First-principles data

Task: estimate the DFT (PBEsol) result for ScZn2BiO6 (space group R3).
Answer: shear modulus (Hill average) 63.66 GPa, Young's modulus (Hill average) 168.8 GPa, elastic constant C11 269.9 GPa, elastic constant C12 136.9 GPa and elastic constant C13 108.8 GPa

Task: estimate the r2SCAN meta-GGA result for GaHgAsS (space group R3m).
Answer: density 6.485 g/cm³, mean distance to the nearest neighbour 2.401 Å, lattice constant a 4.058 Å, lattice constant c 20.32 Å and mean distance from the Hg site to its 4 nearest neighbours 2.601 Å

Q: What does DFT (PBEsol) give for CoRhYP2 (space group I-4m2) (remark: not the ground state)?
A: The density of states within about 0.2 eV of the Fermi level is 0.586 states/eV per atom, the spin polarisation near the Fermi level is 14.07 %, the shear modulus (Hill average) is 84.23 GPa, the Young's modulus (Hill average) is 215.7 GPa, the elastic constant C11 is 261.4 GPa and the elastic constant C12 is 72.68 GPa.

Q: What does SOGGA give for ScBaSb (space group P4/nmm)?
A: The energy of formation is -0.80 eV/atom.

Q: What does HSE06 hybrid DFT give for MoNbCN (space group R3m) (at 10 GPa)?
A: The density of states within about 0.2 eV of the Fermi level is 0.273 states/eV per atom and the mean Fermi velocity is 6.936 10⁵ m/s.

Q: What does DFT (PBEsol) give for CdBeGeO4 (space group I-4)?
A: The hole mass (harmonic mean over directions) is 2.132 m_e, the shear modulus (Hill average) is 45.63 GPa, the Young's modulus (Hill average) is 119.2 GPa, the elastic constant C11 is 185.7 GPa, the elastic constant C12 is 94.99 GPa and the elastic constant C13 is 79.36 GPa.

Q: What does HSE06 hybrid DFT give for Y2SiSe (space group P4/mmm)?
A: The density of states within about 0.2 eV of the Fermi level is 0.153 states/eV per atom, the mean Fermi velocity is 6.482 10⁵ m/s, the shear modulus (Hill average) is 47.87 GPa, the Young's modulus (Hill average) is 118.7 GPa, the elastic constant C11 is 124.5 GPa and the elastic constant C12 is 73.66 GPa.

Task: estimate the r2SCAN meta-GGA result for CrMo3Hf2 (space group R-3m).
Answer: density of states within about 0.4 eV of the Fermi level 0.577 states/eV per atom

Q: What does BEEF-vdW give for InGaSe2 (space group P3m1)?
A: The lowest optical phonon at the zone centre (negative if imaginary) is 16.74 cm⁻¹.

Q: What does r2SCAN meta-GGA give for Mn2SrBa2O8 (space group R-3m) (-1.5% biaxial strain in the (0001) plane)?
A: The lowest optical phonon at the zone centre (negative if imaginary) is -55.52 cm⁻¹.

Q: What does PET-OMat-S (machine-learned potential) give for ZnCd2Se3 (space group Cmc21)?
A: The volume is 27.7 Å³/atom.

Task: estimate the DFT (PBEsol) result for Al4NP2As (space group R3m) (at 6 GPa).
Answer: lowest optical phonon at the zone centre (negative if imaginary) 57.60 cm⁻¹

Q: What does r2SCAN meta-GGA give for CdCa2O3 (space group Immm)?
A: The lattice constant a is 3.377 Å, the lattice constant b is 4.768 Å, the lattice constant c is 10.04 Å, the density is 4.941 g/cm³ and the mean distance to the nearest neighbour is 2.373 Å.

Q: What does MACE-MPA-0 (machine-learned potential) give for W3Ta (space group P2/m)?
A: The volume is 16.5 Å³/atom.

Task: estimate the DFT (PBEsol) result for ZnCsAs (space group P4/nmm).
Answer: bulk modulus 18 GPa

Q: What does r2SCAN meta-GGA give for In5P4Sb (space group Imm2) (-1.2% biaxial strain in the (100) plane)?
A: The lattice constant a is 4.302 Å, the lattice constant b is 21.10 Å, the lattice constant c is 5.950 Å, the density is 5.042 g/cm³, the mean distance to the nearest neighbour is 2.564 Å and the shortest distance from In to its first shell of neighbours is 2.537 Å.

Task: estimate the HSE06 hybrid DFT result for GaCu2BSe4 (space group I-4).
Answer: mean electron mass 0.15 m_e

Task: estimate the r2SCAN meta-GGA result for Zn2SSe (space group P3m1).
Answer: volume 21.1 Å³/atom

Task: estimate the DFT (PBEsol) result for Ga3RuFe2 (space group P4/mmm).
Answer: volume 12.3 Å³/atom

Task: estimate the SG4 result for Pb3Sn3S2Se4 (space group P-3m1) (+1.5% uniaxial strain along [1-100]).
Answer: lowest optical phonon at the zone centre (negative if imaginary) 32.63 cm⁻¹

Task: estimate the HSE06 hybrid DFT result for In4GaAs3Sb2 (space group R3m).
Answer: volume 29.9 Å³/atom

Task: estimate the TPSS result for AlGa2In3Sb6 (space group P-4m2) (remark: doubtful: the gap is so narrow that the bands may be crossed or inverted).
Answer: theoretical band gap 0.04 eV

Q: What does r2SCAN meta-GGA give for Ga5Al2P3Sb4 (space group R3m) (+3% biaxial strain in the (0001) plane)?
A: The strain normal to the (0001) plane is -1.291 %.

Task: estimate the PET-MAD-S 1.6 (machine-learned potential) result for Ga2SeTe2 (space group Imm2).
Answer: volume 30.0 Å³/atom